DFT results

When an H that isn't a hydroxyl's at an O vacancy holding one H (charge 0; with one electron trapped on metals) in amorphous InGaZnO4 of low density (5.24 g/cm³) is calculated with r2SCAN (remark: not checked against measurements; a learned potential made the glass; such forms are almost never the stable ones; some sites may ionize in a larger cell; some sites aren't minima in HSE06; some sites have a separate and much higher structure than the next lower charge's), the average isotropic ¹H HFCC for 29 sites is 60 MHz, the isotropic part of the hydrogen-1 hyperfine tensor (lowest of 29 sites) is 5.0 MHz, the ¹H Fermi contact hyperfine coupling (highest of 29 sites) is 352 MHz, the 1σ scatter of the ¹H Fermi contact coupling over 29 sites is 69 MHz, the isotropic ¹H hfcc, average of the 4 sites where it's bound to 1 Ga is 34 MHz and the isotropic ¹H hfcc, average of the 3 sites where it's bound to 2 Ga is 60 MHz.
We ran r2SCAN on an H atom (neighbours Ga at 1.59 Å (which has 3 O), Ga at 2.19 Å (4 O); nearest O at 2.46 and 2.58 Å) at an O vacancy holding one H (charge 0; as H on metal; the missing O was bonded to 3 Ga; nearest metals Ga at 1.9 Å, Ga at 2.1 Å, Ga at 2.1 Å, Ga at 3.1 Å and Ga at 3.6 Å) in Ga2O3 (amorphous) (remark: not checked against measurements; a learned potential made the glass; this form is never the stable one in HSE06) and found that its ¹H Fermi contact hyperfine coupling is 5.2 MHz, its ¹H hyperfine coupling tensor principal component (smallest in magnitude) is 4.2 MHz, its ¹H HFCC (intermediate-magnitude principal component) is 4.6 MHz and its principal value of A(¹H) with the largest magnitude is 6.9 MHz.
We ran r2SCAN on an H that isn't a hydroxyl's at an O vacancy holding one H (charge 0; with one electron trapped on metals) in non-crystalline In-Zn oxide of metal composition In:Zn = 1:3 (remark: not checked against measurements; a learned potential made the glass; such forms are almost never the stable ones; most sites may ionize in a larger cell; some sites aren't minima in HSE06) and found that its average isotropic ¹H HFCC for 4 sites is 74 MHz, its isotropic part of the hydrogen-1 hyperfine tensor (lowest of 4 sites) is 9.0 MHz, its ¹H Fermi contact hyperfine coupling (highest of 4 sites) is 163 MHz and its 1σ scatter of the ¹H Fermi contact coupling over 4 sites is 75 MHz.
We ran HSE06 on r2SCAN geometries on an H atom (neighbours Ga at 1.79 Å (which has 4 O), In at 1.84 Å (5 O); nearest O at 2.47 and 2.49 Å) at an O vacancy with one H 4.2 Å away (charge 0; as H on metal; the missing O was bonded to 1 In and 2 Ga; the metals nearest to the vacant site are In at 1.9 Å, Zn at 2.0 Å, In at 2.4 Å, In at 2.5 Å and Ga at 3.4 Å) in amorphous In-Ga-Zn oxide (In:Ga:Zn = 4:1:1) (remark: not checked against measurements; a learned potential made the glass; the structure isn't a minimum in HSE06; this form is never the stable one in HSE06) and found that its ¹H Fermi contact hyperfine coupling is 8.0 MHz, its ¹H hyperfine coupling tensor principal component (smallest in magnitude) is 7.2 MHz, its ¹H HFCC (intermediate-magnitude principal component) is 7.4 MHz and its principal value of A(¹H) with the largest magnitude is 9.3 MHz.